Calculated properties

| Formula | Symmetry | Case | Theory | Remark | Surface energy γ [J/m2] |
|---|---|---|---|---|---|
| Tl4TiO4 | I-4 | (130) surface | r2SCAN+rVV10 | - | 0.28 |
| NiIrSn2 | Pnnm | (101) surface, no spin | r2SCAN+rVV10 | - | 1.65 |
| Pd7Se4 | P21212, no. 18 | (101) face | r²SCAN | perhaps lowered by a distortion | 0.87 |
| Ta3W8N18 | Amm2, no. 38 | (320) face | PBEsol | - | 2.47 |
| Ba2CaMoO6 | I4/m, no. 87 | (001) face | r2SCAN+rVV10 | - | 1.18 |
| RbLaTi2O6 | Pm-3m, no. 221 | (210) face | r2SCAN+rVV10 | - | 1.36 |
| Ca7NdAl4Ta4O24 | P1, no. 1 | (011) face | r2SCAN+U | - | 1.38 |
| Hf2ReRh | Fm-3m | (331) surface | r²SCAN | - | 2.72 |
| Nd3Ac5O12 | P3m1, no. 156 | (0001) face | r²SCAN | - | 0.94 |
| Ir3PtP2 | I41md, no. 109 | (001) face | r²SCAN | - | 1.72 |
| Pt3Ag2Au4 | Cm, no. 8 | (201) face | r²SCAN | - | 1.26 |
| NiCuZn2 | P4/mmm, no. 123 | (100) face, non-spin-polarized | r²SCAN | - | 1.60 |